{"compound": "tetragonal barium metatitanate", "system": "Gd-for-Ti substitution (GdTi)", "method": "r2SCAN meta-GGA", "remark": "the perfect host is probably unstable at 0 K", "distance between Gd and its nearest neighbor O in the +1 charge state [Å]": 2.17, "Gd displacement from the ideal lattice site, charge state +1 [Å]": 0.10, "distance between Gd and its nearest neighbor O in the 0 charge state [Å]": 2.17, "Gd displacement from the ideal lattice site, charge state 0 [Å]": 0.08, "distance between Gd and its nearest neighbor O in the -1 charge state [Å]": 2.18, "Gd displacement from the ideal lattice site, charge state -1 [Å]": 0.09}